DFT results

BaMgPdSn2 (P4/nmm, No. 129) by r2SCAN meta-GGA → incompressibility 56 GPa
NiPdZn4 (C2/m, No. 12) by r2SCAN meta-GGA → incompressibility 140 GPa
Ir2NbGa (P4/mmm, No. 123) by r2SCAN meta-GGA → incompressibility 266 GPa
Ba3Ga10GeO20 (C2/m) by r2SCAN meta-GGA → incompressibility 122 GPa
CaAgSn2 (I4/mmm, No. 139) by r2SCAN meta-GGA → incompressibility 53 GPa
(ClF2)(AsF6) (C2/c) by r²SCAN+rVV10 → incompressibility 14 GPa
AgAlTeS (Cc, No. 9) by r²SCAN+rVV10 → incompressibility 59 GPa
Sc4GaTe3 (P2/c, No. 13) by r2SCAN meta-GGA → incompressibility 64 GPa
BaY2Si2S8 (Cc, No. 9) by r2SCAN meta-GGA → incompressibility 44 GPa
Y6CoRh5 (Cmmm, No. 65) by r2SCAN meta-GGA → incompressibility 108 GPa
InGa2AlS6 (C2/c) by r2SCAN meta-GGA → incompressibility 76 GPa
FeOsZn (P4/nmm, No. 129) by r2SCAN meta-GGA → incompressibility 170 GPa
LaAgTa2O7 (I-4m2) by r2SCAN meta-GGA → incompressibility 113 GPa
AlSiP (R3m, No. 160) by r2SCAN meta-GGA → incompressibility 91 GPa
SrCaSi (Pnma, No. 62) by r2SCAN meta-GGA → incompressibility 37 GPa
La5MgIn6 (Immm) by r2SCAN meta-GGA → incompressibility 49 GPa